Simulation summary

At the r2SCAN + T-matrix and Boltzmann transport level, Cd on the Si site (CdSi) in 3C-SiC (space group F-43m, cubic) (charge state +1, 3 unpaired electrons, free-carrier scattering neglected) (remark: this method missed its lab check on dopants that give free carriers; the defect's scattering is probably a little low; leaves out scattering by the defect's spin or reorientation; may not be converged in the phonon mesh) shows a lattice thermal conductivity at 300 K (1e17 defects/cm³) of 500 W/(m K), a lattice thermal conductivity at 300 K (1e18 defects/cm³) of 474 W/(m K), a lattice thermal conductivity at 300 K (1e19 defects/cm³) of 384 W/(m K) and a lattice thermal conductivity at 300 K (1e20 defects/cm³) of 195 W/(m K).
At the r2SCAN level, an O atom (bonded to 4 Zn; 2.56 Å from the defect) at an O vacancy (charge +2; the missing O was bonded to 1 In, 1 Ga and 2 Zn; nearest metals Zn at 1.9 Å, Ga at 2.1 Å, Zn at 2.5 Å, In at 3.0 Å and Ga at 3.1 Å) in InGaZnO4 (amorphous) (remark: such values missed their lab check; a learned potential made the glass; the sign means little, as η is near 1) shows a quadrupole coupling C_Q of ¹⁷O of -2.06 MHz and a field-gradient asymmetry η of 0.98.
According to LC-ωPBE-D3(BJ)/SMD//B3LYP-D4, the breaking of the Ge-O bond in a cluster model of SiGe, GeH2(SiH3)-OH, on reaction with H3PO4 in the aqueous phase (3 additional explicit water molecules, 1 M etchant, associative pathway, not the lowest path found) (remark: this method missed its lab check; rough, as a constrained structure stands in for a saddle) has a Gibbs energy barrier at 25 °C (largest rise from the reactants or any minimum reached first) of 57.7 kJ/mol.
At the PBEsol ΔSCF on r2SCAN+rVV10 geometries level, a Mg atom (bonded to 10 C, and to O of the surface) of intact adsorbed Mg(EtCp)2 on α-cristobalite SiO2(101) surface with 4.9 single silanol groups per nm² (0.61 nm⁻² coverage) (remark: its lab check passed, but had no case like this; its calibration, in a metal, may not carry over) shows a core-level Mg 2p3/2 binding energy (from the vacuum level of the adsorbate-free surface, calibrated to one measured line) of 55.83 eV.
At the LDA on r2SCAN+rVV10 geometries level, a free-standing (011) film of 8 cation layers cut from polar orthorhombic (Pca21) ZrO2 (polar axis c, with 3 NH3 taken up on each face per 38 Å² cell) (remark: not checked against measurements; it may have no barrier to the lower form; some molecules are loosely bound and turn easily; sensitive to the arrangement of H; only metastable) shows a vacuum level at the polarization's positive face minus that at its negative face of -0.70 eV.
At the DD-RSH-CAM level, Zr on the Ga site (ZrGa) in CuAu-ordered GaAlAs2 (alloy with an ordered atomic arrangement) shows a distance from the Zr atom to its nearest neighbour, As (charge +1) of 2.59 Å, a displacement of the Zr atom from the lattice site (charge +1) of 0.04 Å, a distance from the Zr atom to its nearest neighbour, As (charge 0) of 2.60 Å, a displacement of the Zr atom from the lattice site (charge 0) of 0.03 Å, a distance from the Zr atom to its nearest neighbour, As (charge -1) of 2.61 Å and a displacement of the Zr atom from the lattice site (charge -1) of 0.06 Å.
At the r2SCAN+rVV10 + harmonic transition-state theory on rescaled rev-vdW-DF2 geometries and vibrations level, outward diffusion of N at the Ir(111) surface (the most weakly bound atom of an adsorbed layer of 5.2 N atoms/nm² (3 per cell), with the others left on the surface, from its most stable site 2.15 to 4.3 Å deep to that up to 2.15 Å deep) (remark: not checked against measurements) shows a log10 of the rate constant in s⁻¹ (200 °C) of -10.4, a log10 of the rate constant in s⁻¹ (300 °C) of -6.3 and a log10 of the rate constant in s⁻¹ (400 °C) of -3.4.
According to r2SCAN, an As dangling bond (backed by three Ga) near the interface of HfO2 on GaAs(110) (1.3 Å into the GaAs from interface 1, the upper (110) face of GaAs against HfO2, total charge 0, reaction: As• + H2 → As-H + H) (remark: one path at one site in one model; the released atom ends up bonded, not free; an end point may not be fully relaxed; not checked against measurements) has a reverse barrier of 0.01 eV.
At the RPBE//r2SCAN+rVV10 level, the etch step (*Ge)3GeH + HF(g) + H2O(g) → (*Ge)2GeHF + *GeH + H2O(g) (HF breaking the Ge-Ge back bond, with H2O as the proton's relay) on H/Ge(111) at a coverage of one H on every top-layer Ge atom (supercell cross-section 1.25 nm²) (remark: r2SCAN+rVV10 missed its lab check on barriers) shows an activation barrier (from the adsorbed state) of 2.49 eV, a transition-state energy (relative to the separated reactants) of 2.30 eV and a reverse barrier (from the adsorbed products) of 1.42 eV.
According to r2SCAN-D4/SMD//B3LYP-D4, the aqueous cleavage of the Si-O bond of Si(OH)2F-OSi(OH)3 (a cluster model of SiO2) by water (helped by NH3) (3 further explicit waters, etchant at 1 mol/L, associative path) (remark: this method missed its lab check) has a Gibbs energy of the reactant complex relative to the separated reactants (25 °C) of -17.0 kJ/mol, a Gibbs energy of the first transition state relative to the separated reactants (Si-O forms, 25 °C) of 27.1 kJ/mol, a Gibbs energy of the first intermediate relative to the separated reactants (adduct, 25 °C) of 21.5 kJ/mol, a Gibbs energy of the second transition state relative to the separated reactants (2 H transfers, 25 °C) of 17.1 kJ/mol, a Gibbs energy of the second intermediate relative to the separated reactants (adduct, 25 °C) of -7.6 kJ/mol and a Gibbs energy of the third transition state relative to the separated reactants (Si-O breaks, 25 °C) of 24.6 kJ/mol.
According to transition-state theory on ωB97M-V//r2SCAN+rVV10, the reaction Ru(tmm)(CO)3 → Ru(tmm)(CO)2* + CO (Ru(tmm)(CO)3 = tricarbonyl(trimethylenemethane)ruthenium) at a full inhibitor layer of trimethoxy(propyl)silane (bound by Si(nPr)(OMe)3 + H* → SiC5H13O2* + CH4O; 2.5 per nm²), less one molecule per cell, on amorphous HfO2 surface with an OH density of 6.7 nm⁻² (A = 1.19 nm², P = 10 Pa) (remark: not checked against measurements; one patch of a glass that a learned potential made; with estimated vibrations) has a log10 of the net rate per site in s⁻¹, ignoring competing reactions (150 °C) of -12.9, a log10 of the net rate per site in s⁻¹, ignoring competing reactions (250 °C) of -10.5 and a log10 of the net rate per site in s⁻¹, ignoring competing reactions (350 °C) of -8.9.
At the ωB97M-V/SMD//B3LYP-D4 level, aqueous Si-O scission with the HF/H3O⁺ pair as the etchant (SiF3-OSiH3 cluster for SiO2) (reactants plus 3 explicit H2O, preformed etchant complex conc. 1 M, associative mechanism) (remark: this method missed its lab check) shows an electronic energy of the product complex relative to the separated reactants of -43.6 kJ/mol.
At the rev-vdW-DF2//PBE0-D3(BJ) level, the gas-phase reaction Al(CH3CH(CH2)CH3)2(acac) → Al(CH3CH(CH2)CH3)(acac)(CH3) + CH3CHCH2 (acac: acetylacetonate) (remark: the same calculation in ωB97M-V missed its lab check on main-group barriers) shows an activation enthalpy at 298 K (one step) of 217.0 kJ/mol.
According to r2SCAN ΔSCF on r2SCAN+rVV10 geometries, an N atom (in N2, which has no bond to the surface; bonded to N; one of 2 alike) of reacted N2O (split into N2 (with no bond to the surface) and O (on Si)) on Si0.5Ge0.5(100)-(2×1) slab whose dimer atoms each carry one H (0.82 nm⁻² coverage) (remark: one random arrangement of the alloy; other products may be lower; less sure, as electrons probably drifted into a level that the hole pulls down; a charge-transfer final state, so the main line may lie higher) has a core-level N 1s binding energy (from the vacuum level of the adsorbate-free surface, calibrated to one measured line) of 405.79 eV.
At the ωB97M-V/SMD//B3LYP-D4 level, the intermediate in the aqueous cleavage of the Si-Si bond of SiH(GeH3)(SiH3)-SiH3 (a cluster model of SiGe) by HF (3 further explicit waters, etchant at 1 mol/L, associative path; at this point: adduct) shows a Si-Si Wiberg bond order (bond to the leaving group) of 0.97, an intrinsic atomic orbital charge on the central Si of 0.42 e, an intrinsic atomic orbital charge on the leaving Si of 0.35 e and a Si-F Wiberg bond order (new bond) of 0.29.
At the DD-RSH-CAM level, interstitial Ru in bixbyite In2O3 (space group Ia-3) (remark: a lower state may be missing; a further charge may be stable; the carriers may be the host's own; a charge may not be stable; this method missed its lab check) shows a highest stable charge of 5 e.
According to transition-state theory on r2SCAN+rVV10, Mo(CO)6 adsorbed on a full inhibitor layer of CF3COOH (bound by CF3COOH + OH* → C2O2F3* + H2O; 3.6 per nm²), less one molecule per cell, on amorphous Al2O3 surface with an OH density of 7.2 nm⁻² (simulation cell cross-section 1.11 nm²) (remark: not checked against measurements; one patch of a glass that a learned potential made; the slab has a lower form; with estimated vibrations) has a Arrhenius activation energy of molecular desorption (250 °C) of 1.00 eV, a log10 of the prefactor of molecular desorption in s⁻¹ (250 °C) of 16.7, a log10 of the rate constant of molecular desorption in s⁻¹ (150 °C) of 4.7, a log10 of the rate constant of molecular desorption in s⁻¹ (250 °C) of 7.0 and a log10 of the rate constant of molecular desorption in s⁻¹ (350 °C) of 8.6.
According to r2SCAN, missing oxygen atom in amorphous Ga-Zn oxide with an Ga-to-Zn atomic ratio of 1:2 (sample #6 (156 atoms), Fermi level at the CBM, relative to ½O2) (remark: a learned potential made the glass; not checked against measurements; corrected for the glass's own relaxation) has a formation energy at the most stable site (charge 0) of 2.96 eV.
According to HSE06 on r2SCAN geometries, an O atom (bonded to 2 In and 2 Zn; 3.40 Å from the defect) at interstitial H (charge +1; as a hydroxyl; nearest metals Zn at 2.4 Å, Zn at 2.6 Å, In at 2.6 Å, In at 2.8 Å and In at 3.0 Å) in amorphous InZnO_x (In/Zn = 1/1) (remark: such values missed their lab check; a learned potential made the glass) has a quadrupole coupling C_Q of ¹⁷O of 2.61 MHz.
At the scalar-relativistic r2SCAN level, the Cl–Xe pair (neutral atoms, isolated) (ΔE = E_pair − ΣE_atom, lowest electronic state identified) (remark: not checked against measurements) shows an interaction energy (1.2 Å apart) of 84.53 eV, an interaction energy (1.3 Å apart) of 57.66 eV, an interaction energy (1.4 Å apart) of 39.27 eV, an interaction energy (1.5 Å apart) of 26.93 eV, an interaction energy (1.6 Å apart) of 18.63 eV and an interaction energy (1.8 Å apart) of 8.856 eV.
According to a mean-field microkinetic model on rev-vdW-DF2 (worse than guessing on published processes), thermal ALD of CuAl2 on Al-terminated θ-CuAl2(001) from Cu(P(CH3)3)(acac), then AlCl3, then H2 (doses: 10 Pa for 2 s then 100 Pa for 10 s then 100 Pa for 10 s, with 5 s purges, acac: acetylacetonate) (remark: this model missed its lab check; the precursor already loosens a ligand as it lands; the model has no sink for the precursor's carbon, so any that stays limits growth; saturation is unsure, as dense layers rebuild the surface; no growth of CuAl2; that may be false, as this functional puts deposition too far uphill) has a net Al growth per cycle (400 °C) of 0.00 atoms/nm² and a net Cu growth per cycle (400 °C) of 0.00 atoms/nm².
At the r2SCAN molecular dynamics level, the recoil ejection of SiBr from the surface of Si(111), with one H on each top Si atom, then modified (H replaced by Br: 5.2 per nm²) (kick along the outward normal to the group SiBr as a whole, which has 3 Si-Si bonds to the surface and whose Si lies 2.23 Å below the highest atom, 1.15 nm² cell at 0 K) (remark: not checked against measurements) shows an outward kinetic energy left to the Si once it has escaped (estimated after a recoil of 16.42 eV) of 0.19 eV, an outward kinetic energy left to the SiBr once it has escaped (estimated after a recoil of 17.34 eV) of 7.28 eV and an outward kinetic energy left to the SiBr once it has escaped (estimated after a recoil of 21.59 eV) of 13.08 eV.
According to PBEsol ΔSCF on r2SCAN+rVV10 geometries, a surface Ru atom (bonded to 9 Ru, and to Cl of the adsorbate; level with the adsorbate-free surface's top heavy atom; one of 4 alike) beside intact adsorbed WCl5 on clean Ru(0001) (0.99 nm⁻² coverage) (remark: its lab check passed, but had no case like this; at best metastable, as a reacted form is lower) has a core-level Ru 3d5/2 binding energy (from the Fermi level, calibrated to one measured line) of 279.68 eV and a core-level Ru 3d5/2 binding-energy shift (relative to the substrate's own line) of -0.31 eV.
At the ωB97M-V//ωB97X-D3(BJ) level, the gas-phase dissociative ionization e⁻ + Sn(allyl)Cl3 → SnCl3 + allyl⁺ + 2 e⁻ (remark: not checked against measurements) shows a thermochemical threshold energy at 0 K of 10.24 eV.
At the r2SCAN level, C on the Nb site (CNb) in trigonal LiNbO3 shows a Bader charge of the C atom (defect charge +3) of 2.32 e and a Bader charge of the C atom (defect charge -1) of 2.31 e.
According to r2SCAN, Cl diffusion along the coincidence interface of Cu(111) with N-terminated TiN(111) (matched at 4:3 surface cells, rotated by 30°, TiN strained by -2.4% and -2.4%) (remark: this method missed its lab check; an idealized interface) has an activation energy including any defect formation (along [-101]) of 0.70 eV, an activation energy including any defect formation (along [1-21]) of 0.70 eV, an activation energy in the easiest direction minus the bulk's of -0.74 eV and an activation energy in the easiest direction minus the bulk's, plus the segregation energy of -1.38 eV.
According to RPBE//rev-vdW-DF2, the surface reaction HI(ads) → H(ads) + I(ads) on hexagonal MoSi2(10-11) with Si termination has an activation barrier from the adsorbed reactant of 0.13 eV and an energy of the transition state relative to the gas-phase reactant of 0.21 eV.
At the ωB97M-V//ωB97X-D3(BJ) level, gaseous ZnCl (name: zinc monochloride) shows a change in the cation's energy on relaxing from the neutral's geometry of -0.11 eV and a change in the anion's energy on relaxing from the neutral's geometry of -0.23 eV.
At the r2SCAN+rVV10 level, Y-doped polar orthorhombic Hf0.5Zr0.5O2 (Pca2₁) with Y on 12.5% of cation sites and charge-compensating vacancies on 3.12% of O sites (stress-free, single Hf14Zr14Y4O62 special quasirandom structure, collective polarization reversal through the Pbcm intermediate with oxygen crossing the cation planes) (remark: this method missed its lab check; real films switch at far lower fields) shows an intrinsic coercive field from the path's steepest slope (forward) of 21.2 MV/cm and an intrinsic coercive field from the path's steepest slope (backward) of 29.3 MV/cm.
At the ωB97M-V//ωB97X-D3(BJ) level, the gas-phase dissociation Sn(SiMe3)Cl3⁺ → Sn(SiMe3)Cl2⁺ + Cl (remark: not checked against measurements) shows a dissociation energy at 0 K of 1.64 eV.
At the HSE06 ΔSCF on r2SCAN+rVV10 geometries level, a surface Si atom (bonded to 3 N, and to N of the adsorbate; 0.3 Å below the adsorbate-free surface's top heavy atom) beside reacted SiMe3(NMe2) (split into C4H11NSi (on N and Si), H (on N) and CH3 (on Si)) on bare (0001) β-Si3N4 (0.67 nm⁻² coverage) (remark: its lab check passed, but had no case like this; the surface is metastable, as it has a lower form; other products may be lower) shows a core-level Si 2p3/2 binding energy (from the vacuum level of the adsorbate-free surface, calibrated to one measured line) of 108.02 eV and a core-level Si 2p3/2 binding-energy shift (relative to the substrate's own line) of 1.20 eV.
According to HSE06, near-interfacial V_O defect with one H atom added, a-HfO2 on a-In3GaZn2O8 (0.0 Å into the a-HfO2 from interface 2) (remark: one site in one model; the passivant doesn't stay bonded at the defect) has a net spin moment (charge state +3) of 0.00 μB, a length of the H atom's shortest bond, to O (charge state +3) of 0.987 Å and an intrinsic atomic orbital (IAO) charge of the H atom (charge state +3) of 0.36 e.